DFT results

Task: estimate the DFT-PBEsol result for CaF2-type nickel disilicide.
Answer: density of states N(E) averaged over approximately E_F ± 0.2 eV 0.298 states/eV per atom, mean carrier speed at the Fermi energy 6.649 10⁵ m/s, G_H 52.17 GPa, Young's modulus (Voigt–Reuss–Hill average) 141.0 GPa, elastic stiffness coefficient c11 198.0 GPa and elastic stiffness coefficient c12 138.2 GPa

Task: estimate the LAK result for NbMo in Cmm2 (-0.5% biaxial strain in the (001) plane).
Answer: density of states N(E) averaged over approximately E_F ± 0.2 eV 0.659 states/eV per atom

Task: estimate the DFT (LDA) result for Cr in Im-3m (at 9 GPa).
Answer: density of states N(E) averaged over approximately E_F ± 0.2 eV 0.673 states/eV per atom, mean carrier speed at the Fermi energy 5.762 10⁵ m/s, direction-averaged Drude plasma frequency 7.971 eV and ρ × λ (directional average) 5.171 10⁻¹⁶ Ω m²

Q: What does DFT-PBEsol give for a two-dimensional crystal of titanium(III) fluoride?
A: The density of states N(E) averaged over approximately E_F ± 0.2 eV is 1.024 states/eV per atom, the DOS spin polarization near E_F is 100 % and the maximum atom-resolved spin moment is 0.814 μ_B.

Q: What does DFT-PBE give for HgSbS2 in R-3m?
A: The density of states N(E) averaged over approximately E_F ± 0.2 eV is 0.506 states/eV per atom and the mean carrier speed at the Fermi energy is 6.155 10⁵ m/s.

Task: estimate the DFT-PBE result for monoclinic Pt2Se4TaTe2 in C2/m (in the VPt2Se4Te2 lattice).
Answer: density of states N(E) averaged over approximately E_F ± 0.2 eV 0.680 states/eV per atom

Task: estimate the DFT-PBEsol result for Cd2SSe in P4/mmm (remark: doubtful).
Answer: density of states N(E) averaged over approximately E_F ± 0.2 eV 0.116 states/eV per atom

Task: estimate the DFT (r2SCAN) result for body-centered cubic tantalum metal.
Answer: density of states N(E) averaged over approximately E_F ± 0.2 eV 1.259 states/eV per atom and mean carrier speed at the Fermi energy 6.199 10⁵ m/s